Relaxed structures from a DFT study of these cases:
- a Se vacancy with added F near the interface of amorphous HfO2 on monolayer WSe2
- a Se vacancy near the interface of amorphous HfO2 on monolayer WSe2

They can include metastable forms and reference structures, such as a clean host or a free molecule. Learned potentials proposed many of the starting structures, and made any amorphous part.

A periodic cell (FH8Hf50O104Se31W16, charge +1), relaxed in r2SCAN+rVV10:
210
Lattice="13.1978 0 0 0 11.4296 0 0 0 20.1295" pbc="T T T"
Se 5.36 0.665 1.397
Se 8.686 0.619 1.521
Se 6.982 3.495 1.502
Se 7.051 9.263 1.536
Se 2.078 0.607 1.621
Se 11.983 0.65 1.594
Se 0.433 3.507 1.592
Se 3.718 3.472 1.572
Se 10.358 3.497 1.554
Se 2.069 6.359 1.608
Se 5.334 6.368 1.556
Se 8.68 6.391 1.561
Se 11.99 6.366 1.593
Se 0.434 9.224 1.625
Se 10.352 9.215 1.581
Se 3.682 9.287 1.611
W 5.363 2.439 3.146
W 6.927 11.196 3.131
W 8.648 2.546 3.168
W 3.727 5.386 3.243
W 7.009 5.396 3.183
W 10.328 5.397 3.223
W 5.369 8.317 3.184
W 8.671 8.313 3.23
W 10.326 11.107 3.241
W 3.88 11.226 3.228
W 2.087 2.518 3.252
W 11.989 2.556 3.26
W 0.407 5.419 3.267
W 2.08 8.237 3.284
W 11.987 8.266 3.275
W 0.389 11.141 3.301
Se 8.587 0.656 4.829
Se 6.983 3.441 4.806
Se 5.383 6.385 4.829
Se 2.172 0.631 4.913
Se 11.941 0.668 4.944
Se 3.788 3.401 4.881
Se 0.437 3.503 4.923
Se 10.274 3.491 4.88
Se 2.085 6.331 4.924
Se 11.947 6.343 4.937
Se 8.644 6.361 4.852
Se 0.433 9.217 4.947
Se 10.305 9.226 4.928
Se 3.79 9.306 4.884
Se 6.975 9.335 4.851
F 5.983 0.847 6.158
H 5.72 6.73 7.092
O 5.453 3.476 7.238
H 2.699 5.555 7.429
H 8.49 6.983 7.369
H 0.375 0.357 7.545
O 0.136 10.846 7.648
O 0.927 2.097 7.749
O 3.482 6.069 7.673
O 10.979 2.509 7.808
O 6.087 6.339 7.894
Hf 5.962 1.659 7.951
O 8.389 7.72 7.985
O 2.837 9.386 8.139
O 3.991 0.973 8.266
O 13.092 5.06 8.439
O 7.988 1.347 8.45
O 1.034 7.689 8.529
Hf 12.677 3.184 8.629
Hf 5.007 4.684 8.735
O 11.927 8.656 8.892
O 10.669 6.407 9.013
O 6 11.168 8.994
Hf 2.39 1.908 9.072
O 3.148 3.816 9.124
Hf 2.997 7.537 9.097
Hf 0.637 9.661 9.103
Hf 9.904 2.018 9.337
Hf 9.998 8.276 9.314
O 4.994 8.536 9.325
Hf 4.051 10.503 9.267
Hf 12.725 6.702 9.544
Hf 6.816 7.498 9.481
O 8.773 3.751 9.587
O 5.804 2.948 9.685
O 9.871 11.209 9.716
O 8.098 9.207 9.84
O 2.066 11.403 9.764
Hf 7.796 11.243 9.875
O 0.83 2.942 10.231
O 6.498 5.513 10.183
O 4.058 6.051 10.214
O 11.736 1.358 10.277
O 11.309 3.673 10.319
Hf 9.906 5.193 10.587
O 1.609 6.25 10.591
O 2.256 9.044 10.581
O 8.792 7.045 10.727
O 13.051 10.596 10.912
Hf 7.266 3.323 10.983
Hf 2.347 4.382 10.994
O 8.376 1.456 11.09
O 3.149 2.093 11.107
O 13.11 8.047 11.172
O 10.485 8.986 11.217
O 4.238 10.772 11.347
Hf 11.155 11.117 11.343
O 11.564 6.089 11.382
O 6.371 7.857 11.575
O 7.052 10.501 11.687
Hf 12.621 2.67 11.81
Hf 1.702 11.04 11.808
Hf 5.218 6.072 11.881
O 8.851 4.349 12.105
Hf 1.707 7.757 12.105
Hf 8.433 8.757 12.066
O 6.279 1.917 12.29
Hf 4.377 1.299 12.41
O 0.866 4.253 12.389
O 3.744 4.686 12.385
O 3.798 7.813 12.447
O 6.317 4.447 12.51
Hf 11.686 7.666 12.643
Hf 5.251 9.378 12.583
O 0.752 1.266 12.654
O 11.253 1.247 12.75
O 9.362 10.673 12.874
Hf 7.632 0.532 13.111
O 1.358 9.528 13.139
O 2.94 0.182 13.356
O 11.777 3.72 13.361
O 9.731 8.064 13.51
O 0.439 7.118 13.595
O 11.898 9.547 13.648
O 5.59 11.305 13.604
O 7.126 8.941 13.7
O 8.554 2.252 13.803
Hf 7.845 4.228 13.9
O 3.686 2.486 13.981
Hf 0.034 5.063 14.143
O 7.978 6.231 14.078
O 5.212 6.313 14.051
O 11.44 6.208 14.151
Hf 10.527 2.4 14.257
Hf 4.276 4.368 14.418
Hf 1.87 1.55 14.453
O 2.663 5.596 14.603
O 4.767 9.007 14.611
Hf 10.224 10.027 14.773
O 0.689 3.148 14.855
Hf 0.342 9.434 15.011
O 6.237 3.881 15.067
O 9.597 4.264 15.149
Hf 6.622 7.528 15.059
O 7.697 11.34 15.102
Hf 9.746 6.493 15.151
O 10.204 0.649 15.318
Hf 3.471 7.297 15.252
O 1.216 11.251 15.432
Hf 5.625 10.73 15.529
O 2.012 8.585 15.789
O 10.158 8.346 15.941
O 11.932 10.303 16.022
O 11.502 2.593 16.111
O 13.132 5.197 16.181
O 7.933 6.838 16.422
O 5.173 7.11 16.397
O 2.289 2.075 16.479
O 4.219 3.996 16.531
O 6.065 1.134 16.62
O 6.673 9.328 16.554
O 4.008 11.058 16.795
Hf 8.318 0.765 16.917
O 8.132 2.85 16.888
Hf 0.233 3.222 16.906
O 12.843 8.004 16.905
Hf 6.193 3.379 17.049
Hf 11.401 0.566 17.143
O 10.183 5.842 17.117
O 2.933 6.597 17.088
O 9.617 10.586 17.188
Hf 10.089 3.717 17.261
Hf 1.947 0.14 17.397
O 0.088 1.181 17.604
Hf 1.657 8.001 17.849
Hf 10.833 8.886 17.79
Hf 12.361 6.116 17.945
O 9.971 1.676 18.005
O 6.45 5.12 18.042
Hf 3.212 3.106 18.071
O 11.889 4.089 18.194
Hf 4.736 6.464 18.209
Hf 8.176 6.414 18.29
O 1.394 9.951 18.339
Hf 5.086 0.483 18.389
O 1.418 3.757 18.388
O 7.308 0.035 18.517
Hf 7.095 9.407 18.487
O 5.224 2.564 18.65
O 8.87 8.347 18.605
O 11.764 10.528 18.715
O 3.115 1.113 18.787
O 8.997 4.555 18.948
O 0.801 6.607 18.932
O 6.457 7.482 18.901
H 12.722 10.4 18.872
O 11.26 7.399 18.992
O 3.596 8.05 18.981
O 3.616 4.969 19.15
H 4.116 8.887 19.146
O 5.273 10.063 19.143
H 2.688 5.282 19.189
H 8.402 3.95 19.409

A periodic cell (FH8Hf50O104Se31W16, charge -4, net moment 1 μB), relaxed in r2SCAN+rVV10:
210
Lattice="13.1978 0 0 0 11.4296 0 0 0 20.1295" pbc="T T T"
Se 5.314 0.652 1.352
Se 6.974 3.502 1.399
Se 7.044 9.205 1.374
Se 8.608 0.593 1.498
Se 3.596 3.424 1.486
Se 10.321 3.466 1.504
Se 5.232 6.356 1.534
Se 8.624 6.365 1.483
Se 2.021 0.567 1.601
Se 11.953 0.609 1.587
Se 0.368 3.461 1.571
Se 1.995 6.332 1.601
Se 11.945 6.325 1.558
Se 0.375 9.185 1.589
Se 3.604 9.215 1.566
Se 10.302 9.195 1.563
W 5.325 2.51 3.023
W 8.596 2.565 3.101
W 6.959 5.369 3.103
W 5.407 8.374 3.123
W 6.804 10.973 3.064
W 2.032 2.499 3.227
W 11.911 2.52 3.229
W 3.621 5.277 3.192
W 0.351 5.359 3.246
W 10.268 5.372 3.17
W 11.929 8.218 3.242
W 8.57 8.277 3.166
W 3.846 11.11 3.167
W 10.26 11.101 3.198
W 2.006 8.235 3.257
W 0.372 11.066 3.272
Se 8.46 0.612 4.723
Se 6.928 3.429 4.737
Se 5.311 6.38 4.727
Se 3.748 3.337 4.842
Se 10.205 3.47 4.832
Se 8.57 6.33 4.795
Se 2.158 0.573 4.869
Se 11.885 0.621 4.906
Se 0.365 3.45 4.903
Se 2.029 6.296 4.885
Se 11.877 6.306 4.899
Se 0.371 9.171 4.937
Se 3.763 9.241 4.872
Se 10.226 9.198 4.864
Se 6.943 9.262 4.91
F 5.985 0.723 6.289
H 3.043 5.922 6.924
H 5.929 6.611 6.982
O 5.487 3.455 7.298
H 8.498 7.136 7.264
H 0.406 0.333 7.472
O 3.552 6.112 7.732
O 0.149 10.863 7.733
O 0.97 2.068 7.775
O 10.966 2.557 7.813
O 6.182 6.323 7.879
Hf 5.992 1.651 7.96
O 8.438 7.752 8.011
O 2.826 9.387 8.218
O 4.035 0.955 8.34
O 8.008 1.372 8.517
O 13.105 5.024 8.54
Hf 12.709 3.133 8.6
O 1.055 7.672 8.558
Hf 5.046 4.697 8.72
O 11.958 8.652 8.934
Hf 2.423 1.899 9.086
O 3.2 3.793 9.142
O 10.707 6.394 9.063
Hf 3.007 7.512 9.109
Hf 0.687 9.659 9.114
O 6.033 11.158 9.068
Hf 9.935 2.047 9.334
Hf 10.039 8.258 9.328
Hf 4.077 10.497 9.308
O 5.02 8.523 9.358
Hf 6.846 7.511 9.459
O 8.789 3.768 9.631
Hf 12.765 6.687 9.578
O 9.899 11.254 9.709
O 5.828 2.982 9.751
O 2.106 11.402 9.822
O 8.151 9.218 9.887
Hf 7.822 11.255 9.91
O 11.86 1.353 10.144
O 0.882 2.953 10.223
O 6.511 5.574 10.189
O 4.054 6.022 10.247
O 11.307 3.637 10.348
Hf 9.941 5.187 10.637
O 1.63 6.245 10.617
O 2.273 9.044 10.641
O 8.844 7.047 10.765
O 13.077 10.573 10.935
Hf 7.296 3.304 11.015
Hf 2.417 4.384 10.98
O 8.374 1.449 11.144
O 3.187 2.107 11.141
O 13.138 8.031 11.214
O 10.527 9.013 11.242
Hf 11.202 11.155 11.273
O 11.606 6.064 11.428
O 4.272 10.762 11.387
O 6.415 7.868 11.601
O 7.066 10.506 11.723
Hf 12.681 2.676 11.764
Hf 5.261 6.082 11.892
Hf 1.718 10.981 11.854
Hf 1.746 7.743 12.145
Hf 8.472 8.771 12.084
O 8.907 4.334 12.161
Hf 4.386 1.291 12.447
O 6.288 1.933 12.368
O 0.923 4.228 12.38
O 3.813 4.654 12.389
O 6.39 4.477 12.501
O 3.843 7.804 12.481
O 11.214 1.329 12.571
Hf 5.305 9.382 12.62
O 0.745 1.228 12.656
Hf 11.726 7.663 12.677
O 9.371 10.661 12.91
Hf 7.64 0.529 13.16
O 1.387 9.48 13.177
O 11.81 3.727 13.313
O 2.949 0.165 13.383
O 9.766 8.065 13.537
O 0.459 7.076 13.597
O 5.594 11.292 13.649
O 7.194 8.949 13.734
O 8.601 2.241 13.844
O 11.967 9.474 13.776
Hf 7.86 4.218 13.94
O 3.676 2.471 14.009
Hf 0.061 5.043 14.113
O 7.994 6.222 14.124
O 5.254 6.3 14.072
Hf 10.581 2.401 14.199
O 11.454 6.196 14.169
Hf 4.262 4.356 14.429
Hf 1.852 1.514 14.481
O 2.666 5.606 14.547
O 4.84 8.998 14.629
O 0.664 3.1 14.817
Hf 10.251 9.974 14.798
O 10.629 0.558 15.047
O 7.665 0.04 15.145
O 6.218 3.847 15.053
Hf 6.658 7.555 15.116
O 9.618 4.267 15.151
Hf 9.764 6.482 15.185
Hf 3.534 7.292 15.229
Hf 0.364 9.325 15.15
O 1.16 11.248 15.453
Hf 5.599 10.751 15.607
O 2.205 8.668 15.748
O 10.186 8.302 16.006
O 11.477 2.615 16.082
O 13.16 5.14 16.121
O 11.949 10.134 16.25
O 5.204 7.118 16.416
O 2.254 2.088 16.481
O 4.189 3.99 16.529
O 7.95 6.838 16.47
O 13.142 7.824 16.623
O 6.674 9.372 16.604
O 6.023 1.143 16.715
O 3.968 11.099 16.802
O 8.083 2.876 16.865
Hf 0.22 3.203 16.893
O 9.541 10.659 16.871
Hf 11.402 0.581 17.025
Hf 8.213 0.792 17.024
O 2.964 6.535 17.019
Hf 6.148 3.381 17.064
O 10.197 5.833 17.121
Hf 10.074 3.73 17.249
Hf 1.915 0.128 17.413
O 0.045 1.18 17.591
Hf 12.401 6.148 17.824
Hf 1.724 7.955 17.797
O 9.931 1.66 17.893
Hf 10.638 9.01 17.873
O 6.44 5.121 18.025
Hf 3.168 3.122 18.111
O 11.888 4.112 18.128
Hf 4.72 6.435 18.227
O 1.408 9.893 18.224
O 1.371 3.764 18.37
Hf 8.131 6.404 18.362
Hf 5.024 0.521 18.517
O 7.279 0.028 18.599
O 8.82 8.392 18.597
Hf 6.986 9.408 18.632
O 5.177 2.61 18.661
O 3.063 1.134 18.787
O 0.809 6.577 18.84
O 11.391 7.537 18.817
O 11.353 10.734 18.759
O 8.981 4.548 18.909
O 6.431 7.459 18.889
O 3.601 8.024 18.902
O 3.574 4.975 19.116
O 5.154 10.042 19.071
H 4.07 8.867 19.156
H 2.672 5.304 19.306
H 8.501 3.989 19.542
H 11.803 10.936 19.593

A periodic cell (FH8Hf50O104Se31W16, charge -4, net moment 1 μB), relaxed in r2SCAN+rVV10:
210
Lattice="13.1978 0 0 0 11.4296 0 0 0 20.1295" pbc="T T T"
Se 5.323 0.607 1.293
Se 8.762 0.639 1.368
Se 8.665 6.38 1.37
Se 1.986 0.616 1.538
Se 0.399 3.51 1.544
Se 6.955 3.465 1.477
Se 10.349 3.511 1.488
Se 5.292 6.308 1.537
Se 7.032 9.246 1.462
Se 10.341 9.205 1.536
Se 11.996 0.641 1.569
Se 3.682 3.437 1.559
Se 11.976 6.343 1.562
Se 2.038 6.366 1.573
Se 0.407 9.203 1.578
Se 3.635 9.273 1.578
W 7.04 11.287 2.967
W 5.22 2.269 3.143
W 8.693 2.483 3.079
W 7.099 5.441 3.109
W 8.654 8.21 3.127
W 5.339 8.3 3.119
W 3.734 11.297 3.13
W 2.016 2.507 3.215
W 11.949 2.562 3.207
W 3.629 5.343 3.209
W 0.417 5.395 3.237
W 10.237 5.432 3.155
W 11.958 8.249 3.223
W 2.046 8.262 3.247
W 10.292 11.139 3.169
W 0.406 11.1 3.257
Se 6.952 3.401 4.677
Se 5.376 6.348 4.749
Se 6.981 9.375 4.689
Se 8.572 0.658 4.793
Se 10.235 3.504 4.805
Se 10.255 9.215 4.832
Se 3.779 9.344 4.812
Se 2.121 0.639 4.909
Se 11.917 0.653 4.878
Se 3.724 3.355 4.861
Se 0.381 3.488 4.897
Se 2.054 6.347 4.913
Se 11.905 6.328 4.869
Se 8.625 6.371 4.873
Se 0.397 9.194 4.918
F 6.004 0.709 6.293
H 3.052 5.929 6.929
H 5.941 6.606 6.994
O 5.482 3.461 7.295
H 8.504 7.161 7.266
H 0.401 0.341 7.477
O 3.56 6.116 7.738
O 0.151 10.865 7.727
O 0.967 2.073 7.777
O 10.963 2.559 7.814
O 6.189 6.324 7.893
Hf 5.995 1.658 7.954
O 8.431 7.777 8.015
O 2.831 9.388 8.216
O 4.035 0.961 8.333
O 8.009 1.374 8.518
O 13.099 5.028 8.544
Hf 12.705 3.136 8.604
O 1.054 7.676 8.56
Hf 5.047 4.698 8.726
O 11.956 8.659 8.937
Hf 2.423 1.902 9.087
O 3.199 3.797 9.145
O 10.702 6.402 9.068
Hf 3.007 7.516 9.114
Hf 0.686 9.663 9.111
O 6.032 11.167 9.071
Hf 9.931 2.05 9.335
Hf 10.036 8.267 9.335
Hf 4.078 10.502 9.307
O 5.022 8.529 9.364
Hf 6.848 7.513 9.47
O 8.785 3.77 9.635
Hf 12.76 6.693 9.58
O 5.829 2.983 9.75
O 9.896 11.255 9.712
O 2.106 11.404 9.818
O 8.148 9.225 9.901
Hf 7.818 11.261 9.918
O 11.859 1.355 10.144
O 0.88 2.955 10.225
O 6.511 5.572 10.201
O 4.055 6.029 10.249
O 11.302 3.639 10.35
Hf 9.935 5.19 10.639
O 1.628 6.248 10.618
O 2.268 9.044 10.642
O 8.838 7.051 10.767
O 13.077 10.573 10.931
Hf 7.291 3.308 11.021
Hf 2.41 4.386 10.981
O 8.371 1.453 11.147
O 3.186 2.107 11.14
O 13.133 8.029 11.219
O 10.524 9.014 11.249
Hf 11.203 11.157 11.273
O 11.601 6.063 11.432
O 4.265 10.763 11.388
O 6.411 7.871 11.61
O 7.058 10.51 11.73
Hf 12.676 2.678 11.765
Hf 5.257 6.085 11.898
Hf 1.719 10.979 11.852
Hf 1.74 7.743 12.149
Hf 8.467 8.777 12.092
O 8.899 4.342 12.164
Hf 4.382 1.293 12.45
O 6.284 1.933 12.371
O 0.916 4.23 12.382
O 3.806 4.658 12.388
O 6.381 4.476 12.51
O 3.838 7.806 12.486
O 11.211 1.329 12.571
Hf 5.3 9.384 12.625
O 0.742 1.227 12.651
Hf 11.718 7.661 12.682
O 9.364 10.661 12.915
Hf 7.635 0.53 13.168
O 1.385 9.48 13.177
O 11.799 3.729 13.312
O 2.944 0.166 13.384
O 9.759 8.068 13.546
O 0.451 7.077 13.601
O 7.187 8.952 13.744
O 5.588 11.294 13.653
O 8.598 2.242 13.844
O 11.965 9.473 13.775
Hf 7.857 4.218 13.946
O 3.668 2.473 14.007
Hf 0.049 5.043 14.114
O 7.986 6.221 14.139
O 5.25 6.302 14.078
Hf 10.576 2.4 14.201
O 11.444 6.198 14.176
Hf 4.259 4.358 14.426
Hf 1.843 1.515 14.476
O 2.662 5.607 14.547
O 4.835 8.999 14.634
O 0.65 3.097 14.815
Hf 10.253 9.97 14.801
O 10.63 0.555 15.042
O 6.212 3.844 15.054
Hf 6.654 7.557 15.128
O 7.658 0.041 15.151
O 9.612 4.268 15.158
Hf 9.754 6.484 15.2
Hf 3.528 7.292 15.232
Hf 0.359 9.321 15.151
O 1.154 11.248 15.45
Hf 5.592 10.749 15.61
O 2.205 8.674 15.754
O 10.187 8.302 16.017
O 11.467 2.61 16.086
O 13.15 5.137 16.121
O 11.95 10.133 16.249
O 5.194 7.122 16.425
O 2.245 2.088 16.474
O 4.185 3.998 16.525
O 7.946 6.858 16.486
O 13.147 7.816 16.617
O 6.659 9.378 16.626
O 6.018 1.139 16.721
O 3.956 11.106 16.792
O 8.074 2.863 16.856
Hf 0.208 3.202 16.892
O 9.541 10.664 16.87
Hf 11.396 0.578 17.023
Hf 8.203 0.784 17.036
O 2.954 6.531 17.023
Hf 6.145 3.382 17.063
O 10.182 5.831 17.135
Hf 10.062 3.726 17.256
Hf 1.907 0.125 17.406
O 0.039 1.177 17.591
Hf 12.391 6.15 17.821
Hf 1.715 7.952 17.801
O 9.921 1.655 17.897
Hf 10.605 9.015 17.889
O 6.431 5.122 18.022
Hf 3.159 3.123 18.095
O 11.879 4.112 18.127
Hf 4.705 6.424 18.229
O 1.407 9.893 18.23
O 1.362 3.763 18.366
Hf 8.12 6.396 18.384
Hf 5.012 0.527 18.508
O 7.268 0.019 18.616
O 8.796 8.408 18.615
O 5.161 2.614 18.651
Hf 6.95 9.398 18.655
O 3.052 1.137 18.782
O 0.796 6.574 18.841
O 11.386 7.545 18.811
O 11.343 10.739 18.763
O 8.949 4.521 18.901
O 6.409 7.451 18.903
O 3.585 8.007 18.921
O 3.562 4.96 19.128
O 5.12 10.045 19.064
H 4.048 8.853 19.172
H 2.659 5.292 19.308
H 8.475 3.976 19.554
H 11.863 10.905 19.561

A periodic cell (FH8Hf50O104Se31W16, charge -3), relaxed in r2SCAN+rVV10:
210
Lattice="13.1978 0 0 0 11.4296 0 0 0 20.1295" pbc="T T T"
Se 5.356 0.626 1.314
Se 8.751 0.631 1.397
Se 7.062 9.219 1.435
Se 2.002 0.633 1.541
Se 0.385 3.518 1.543
Se 3.662 3.462 1.529
Se 6.946 3.451 1.471
Se 10.344 3.497 1.498
Se 5.295 6.348 1.508
Se 8.661 6.359 1.471
Se 10.36 9.21 1.526
Se 11.992 0.647 1.558
Se 2.05 6.371 1.59
Se 11.986 6.351 1.563
Se 0.419 9.216 1.581
Se 3.658 9.316 1.583
W 7.022 11.186 2.968
W 5.208 2.347 3.117
W 8.671 2.494 3.092
W 6.994 5.389 3.11
W 5.382 8.318 3.111
W 8.667 8.27 3.138
W 3.761 11.35 3.146
W 2.013 2.537 3.207
W 11.945 2.556 3.213
W 0.4 5.397 3.24
W 3.691 5.362 3.199
W 10.296 5.399 3.17
W 2.069 8.286 3.24
W 11.966 8.254 3.226
W 10.308 11.123 3.171
W 0.413 11.12 3.253
Se 6.935 3.382 4.701
Se 6.988 9.357 4.736
Se 8.562 0.633 4.769
Se 10.233 3.487 4.823
Se 8.61 6.35 4.801
Se 5.374 6.39 4.763
Se 3.802 9.374 4.804
Se 2.126 0.67 4.91
Se 11.923 0.65 4.885
Se 3.711 3.386 4.863
Se 0.381 3.496 4.898
Se 11.92 6.341 4.887
Se 2.073 6.352 4.881
Se 0.418 9.209 4.914
Se 10.277 9.219 4.851
F 5.996 0.724 6.276
H 2.987 5.889 6.96
H 5.898 6.597 7.01
O 5.446 3.446 7.292
H 8.475 7.118 7.271
H 0.367 0.353 7.5
O 3.535 6.11 7.731
O 0.121 10.872 7.735
O 0.938 2.086 7.79
O 10.97 2.518 7.843
O 6.164 6.295 7.896
Hf 5.971 1.643 7.958
O 8.399 7.758 7.995
O 2.804 9.387 8.215
O 4.007 0.955 8.33
O 7.993 1.35 8.515
O 13.084 5.046 8.524
Hf 12.688 3.164 8.629
O 1.03 7.678 8.565
Hf 5.015 4.677 8.734
O 11.931 8.654 8.931
O 10.674 6.403 9.047
Hf 2.398 1.899 9.093
Hf 2.986 7.514 9.112
Hf 0.658 9.664 9.119
O 6.009 11.155 9.059
O 3.163 3.796 9.158
Hf 10.004 8.27 9.317
O 4.996 8.519 9.348
Hf 4.058 10.494 9.304
Hf 9.914 2.016 9.356
Hf 6.821 7.492 9.467
O 8.769 3.744 9.623
Hf 12.728 6.701 9.576
O 5.806 2.962 9.741
O 9.878 11.209 9.737
O 2.079 11.4 9.818
O 8.108 9.205 9.879
Hf 7.8 11.24 9.911
O 6.487 5.539 10.207
O 4.038 6.031 10.243
O 11.768 1.341 10.267
O 0.839 2.936 10.25
O 11.296 3.646 10.355
Hf 9.908 5.184 10.61
O 1.606 6.248 10.626
O 2.243 9.047 10.647
O 8.791 7.035 10.737
O 13.048 10.575 10.946
Hf 7.27 3.295 11.012
Hf 2.367 4.381 10.996
O 8.374 1.439 11.143
O 3.16 2.095 11.143
O 13.107 8.03 11.218
O 10.486 8.979 11.235
Hf 11.16 11.112 11.347
O 11.561 6.071 11.416
O 4.258 10.754 11.383
O 6.375 7.855 11.596
O 7.048 10.491 11.725
Hf 12.634 2.659 11.809
Hf 1.693 10.995 11.845
Hf 5.227 6.069 11.894
O 8.861 4.349 12.137
Hf 1.712 7.744 12.145
Hf 8.433 8.742 12.077
O 6.271 1.899 12.332
Hf 4.372 1.276 12.436
O 0.876 4.242 12.395
O 3.76 4.668 12.398
O 6.328 4.44 12.517
O 3.806 7.804 12.484
Hf 5.269 9.367 12.626
O 0.744 1.241 12.669
O 11.239 1.256 12.725
Hf 11.682 7.657 12.672
O 9.361 10.659 12.893
Hf 7.627 0.515 13.149
O 1.349 9.496 13.18
O 2.936 0.156 13.379
O 11.778 3.714 13.353
O 9.726 8.04 13.516
O 0.43 7.101 13.627
O 7.143 8.925 13.727
O 11.895 9.52 13.696
O 5.59 11.287 13.657
O 8.547 2.245 13.819
Hf 7.838 4.221 13.924
O 3.676 2.466 13.999
Hf 0.034 5.047 14.138
O 7.97 6.22 14.105
O 5.224 6.298 14.073
O 11.434 6.19 14.166
Hf 10.524 2.401 14.251
Hf 4.269 4.349 14.429
Hf 1.858 1.522 14.474
O 2.659 5.587 14.589
O 4.789 8.989 14.646
O 0.677 3.122 14.839
Hf 10.205 10.021 14.801
O 6.224 3.857 15.068
O 9.594 4.254 15.145
Hf 6.638 7.53 15.117
Hf 0.321 9.375 15.081
O 7.71 11.346 15.13
Hf 9.741 6.476 15.17
O 10.272 0.635 15.262
Hf 3.493 7.276 15.26
O 1.188 11.233 15.446
Hf 5.621 10.714 15.597
O 2.067 8.592 15.775
O 10.153 8.326 15.95
O 11.491 2.595 16.099
O 11.915 10.267 16.07
O 13.146 5.174 16.159
O 5.182 7.089 16.42
O 2.266 2.072 16.479
O 4.204 3.968 16.524
O 7.946 6.801 16.455
O 6.695 9.319 16.59
O 6.061 1.114 16.666
O 12.905 7.984 16.804
O 3.987 11.065 16.802
O 8.116 2.845 16.863
Hf 0.232 3.201 16.901
Hf 8.285 0.764 16.963
Hf 11.395 0.569 17.124
Hf 6.182 3.385 17.07
O 10.213 5.818 17.098
O 2.941 6.564 17.07
O 9.597 10.595 17.118
Hf 10.079 3.715 17.266
Hf 1.951 0.128 17.404
O 0.071 1.177 17.597
Hf 1.681 7.988 17.832
Hf 10.797 8.902 17.8
Hf 12.374 6.101 17.909
O 9.954 1.666 17.98
O 6.435 5.122 18.038
Hf 3.199 3.112 18.096
O 11.89 4.078 18.167
Hf 4.729 6.466 18.249
O 1.381 9.934 18.291
O 1.401 3.77 18.362
Hf 8.16 6.41 18.355
Hf 5.075 0.498 18.474
O 7.308 0.037 18.557
O 5.207 2.589 18.642
O 8.878 8.35 18.571
Hf 7.085 9.411 18.585
O 11.671 10.567 18.719
O 3.102 1.123 18.776
O 8.985 4.54 18.912
O 0.805 6.593 18.871
O 11.292 7.41 18.921
O 6.461 7.475 18.888
O 3.587 8.068 18.911
O 3.603 4.967 19.12
O 5.234 10.034 19.06
H 12.578 10.477 19.058
H 4.084 8.9 19.152
H 2.69 5.288 19.264
H 8.497 3.982 19.539
